Simulation summary

- amorphous InGaZnO4 generated with a cooling rate of 270 K/ps, O atom (bonded to 2 In and 1 Ga; 3.90 Å from the defect) at an O vacancy (charge 0; the missing O was bonded to 2 In, 1 Ga and 1 Zn; nearest metals Zn at 1.8 Å, In at 1.9 Å, In at 2.7 Å, Ga at 3.3 Å and Ga at 3.5 Å): LAK on r2SCAN geometries (remark: such values missed their lab check; a learned potential made the glass; includes a lasting rearrangement of the glass) ¹⁷O quadrupolar coupling constant C_Q 3.82 MHz
- amorphous In-Ga-Zn oxide (In:Ga:Zn = 3:1:2), O atom (bonded to 3 In at 2.08 to 2.16 Å), defect-free, quenched sample 1: DFT-r2SCAN (remark: such values missed their lab check; a learned potential made the glass) ¹⁷O quadrupolar coupling constant C_Q 4.21 MHz, electric-field-gradient (EFG) asymmetry η 0.69